First-principles data

* 3C-silicon carbide, Si vacancy adjacent to P substituting for Si, 3C polytype, charge 0, spin 3/2, about Cs symmetry, nucleus: Si with 4 C at 1.84 to 1.90 Å, 3.72 Å from the atom with the most spin, mean of 2 alike: DD-PBE0 on HSE06 geometries net spin on the atom (in its Voronoi cell) 0.010 electrons